Computed values

Task: estimate the DFT (r2SCAN) result for Hf₅Ca₃O₃N₅ [P4/mmm, no. 123].
Answer: net moment 0.0 μB per atom

Task: estimate the r²SCANh result for Zn13InAsS13 [R3].
Answer: net moment 0.0 μB per atom

Q: What does BEEF-vdW give for A15 Nb₃Ge [Pm-3n, no. 223]?
A: The net moment is 0.0 μB per atom.

Task: estimate the DFT (r2SCAN) result for Al3ReO6 [R-3].
Answer: net moment 0.0 μB per atom